crystal	case	theory	remark	result
gaseous SiMe2Cl2	name: dichlorodimethylsilane	r²SCAN-D4//ωB97X-D3(BJ)	not checked against measurements; the ion is at best metastable	vertical detachment energy (VDE) of the anion 2.20 eV
gaseous ZnMe2(SMe2)	name: (dimethyl sulfide)dimethylzinc	B2GP-PLYP-D3(BJ)//ωB97X-D3(BJ)	not checked against measurements; the ion is at best metastable	VDE of the anion (dissociated into weakly bound fragments) 3.49 eV